At the r2SCAN-D4//ωB97X-D3(BJ) level, the gas-phase dissociation GaMe2(NiPr2) → GaMe(NiPr2) + CH3 (remark: not checked against measurements) shows a 0 K bond dissociation energy of 3.01 eV. According to PBE0-D3(BJ)//ωB97X-D3(BJ), the gas-phase dissociation BMe3(AsH3) → BMe2(AsH3) + CH3 (remark: not checked against measurements) has a 0 K bond dissociation energy of 3.73 eV. At the r2SCAN-D4//ωB97X-D3(BJ) level, the gas-phase dissociation MoCl2(OEt) → MoCl(OEt) + Cl (remark: not checked against measurements) shows a 0 K bond dissociation energy of 4.29 eV. At the B2GP-PLYP-D3(BJ)//ωB97X-D3(BJ) level, the reaction SiClBr(g) → SiCl(g) + Br(g) (remark: not checked against measurements) shows a 0 K bond dissociation energy of 3.70 eV. At the CCSD(T)//ωB97X-D3(BJ) level, the gas-phase dissociation Se(iPr)Cl → SeCl + iPr (remark: not checked against measurements) shows a 0 K bond dissociation energy of 2.59 eV. According to B2GP-PLYP-D3(BJ)//ωB97X-D3(BJ), the gas-phase dissociation SiPhCl3 → SiCl3 + Ph (remark: not checked against measurements) has a 0 K bond dissociation energy of 4.43 eV. At the PBE0-D3(BJ)//ωB97X-D3(BJ) level, the gas-phase dissociation RuH2(PF3)3 → RuH2(PF3)2 + PF3 (remark: not checked against measurements) shows a 0 K bond dissociation energy of 1.89 eV. According to r2SCAN-D4//ωB97X-D3(BJ), the gas-phase dissociation WCp(CO)2(NO) → WCp(CO)2 + NO (remark: not checked against measurements; a ground state's spin is unsure) has a 0 K bond dissociation energy of 4.50 eV. According to ωB97M-V//ωB97X-D3(BJ), vapor-phase FeI(CO)2 splitting into neutral FeI(CO) and CO fragments (remark: not checked against measurements) has a 0 K bond dissociation energy of 0.75 eV. At the ωB97M-V//ωB97X-D3(BJ) level, the gas-phase dissociation BMe2(SMe) → BMe2 + SMe (remark: not checked against measurements) shows a 0 K bond dissociation energy of 4.59 eV. At the B2GP-PLYP-D3(BJ)//ωB97X-D3(BJ) level, the gas-phase dissociation TeCl(OMe) → TeCl + OCH3 (remark: not checked against measurements) shows a 0 K bond dissociation energy of 2.23 eV. According to r2SCAN-D4//ωB97X-D3(BJ), the reaction SiHFClBr(g) → SiHFCl(g) + Br(g) (remark: not checked against measurements) has a 0 K bond dissociation energy of 4.03 eV. At the r2SCAN-D4//ωB97X-D3(BJ) level, the gas-phase dissociation HfHCl2 → HfHCl + Cl (remark: not checked against measurements) shows a 0 K bond dissociation energy of 5.54 eV. According to r2SCAN-D4//ωB97X-D3(BJ), the gas-phase dissociation MoO(OMe)2 → Mo(OMe)2 + O (remark: not checked against measurements; a ground state's spin is unsure) has a 0 K bond dissociation energy of 7.14 eV. At the CCSD(T)//ωB97X-D3(BJ) level, the gas-phase dissociation WSCl2 → WCl2 + S (remark: not checked against measurements; a ground state's spin is unsure) shows a 0 K bond dissociation energy of 5.56 eV. According to r2SCAN-D4//ωB97X-D3(BJ), the reaction RuH2(CO)3(g) → RuH(CO)3(g) + H(g) (remark: not checked against measurements) has a 0 K bond dissociation energy of 2.91 eV. At the B2GP-PLYP-D3(BJ)//ωB97X-D3(BJ) level, the gas-phase dissociation AuMe(PH3) → AuMe + PH3 (remark: not checked against measurements) shows a 0 K bond dissociation energy of 1.50 eV. At the r2SCAN-D4//ωB97X-D3(BJ) level, the gas-phase dissociation MeN=CH2 → CH2NCH2 + H (parent molecule: N-methylmethanimine) (remark: not checked against measurements) shows a 0 K bond dissociation energy of 3.43 eV. According to PBE0-D3(BJ)//ωB97X-D3(BJ), the gas-phase dissociation TeH(OMe) → Te(OMe) + H (remark: not checked against measurements) has a 0 K bond dissociation energy of 2.54 eV. At the r2SCAN-D4//ωB97X-D3(BJ) level, the gas-phase dissociation ZrCl2(NEtMe) → ZrCl2 + NEtMe (remark: not checked against measurements) shows a 0 K bond dissociation energy of 3.95 eV. According to r2SCAN-D4//ωB97X-D3(BJ), the reaction WOBr2(g) → WOBr(g) + Br(g) (remark: not checked against measurements; a ground state's spin is unsure) has a 0 K bond dissociation energy of 4.13 eV. At the B2GP-PLYP-D3(BJ)//ωB97X-D3(BJ) level, the gas-phase dissociation MgCl(NHMe) → Mg(NHMe) + Cl (remark: not checked against measurements) shows a 0 K bond dissociation energy of 4.77 eV. At the r2SCAN-D4//ωB97X-D3(BJ) level, the reaction GeHFCl2(g) → GeHCl2(g) + F(g) (remark: not checked against measurements) shows a 0 K bond dissociation energy of 5.18 eV. At the PBE0-D3(BJ)//ωB97X-D3(BJ) level, the reaction WSF(g) → WF(g) + S(g) (remark: not checked against measurements) shows a 0 K bond dissociation energy of 5.61 eV.